According to optB86b-vdW, a (001) slab of rutile tin dioxide (6.5 Å film) (remark: doubtful: it includes the strain energy of another functional's geometry) has a surface formation energy of 2.02 J m-2. At the PBE level, the (100) surface of Fe4Ni in C2/m (17.5 Å film) shows a surface formation energy of 2.65 J m-2. According to PET-OMat-S (machine-learned potential), a (110) slab of Fe3PtPd2 in No. 123 (5.8 Å film) has a surface formation energy of 1.95 J m-2. According to rSCAN, a (010) slab of In3P2Sb in No. 44 (6.4 Å film) (remark: doubtful: it includes the strain energy of another functional's geometry) has a surface formation energy of 0.70 J m-2. At the PBE level, the (001) surface of PdAs2 in Pa-3 (9.1 Å film) shows a surface formation energy of 0.71 J m-2. At the PBEsol level, a (110) slab of HfTi2N3 in No. 139 (8.7 Å film) (remark: doubtful: it includes the strain energy of another functional's geometry) shows a surface formation energy of 1.71 J m-2. At the PET-OMat-S (machine-learned potential) level, a (110) slab of IrMn in No. 123 (3.7 Å film) shows a surface formation energy of 2.51 J m-2. According to optB88-vdW, a (010) slab of Ta2W3Mo in No. 35 (6.8 Å film) (remark: doubtful: it includes the strain energy of another functional's geometry) has a surface formation energy of 3.09 J m-2.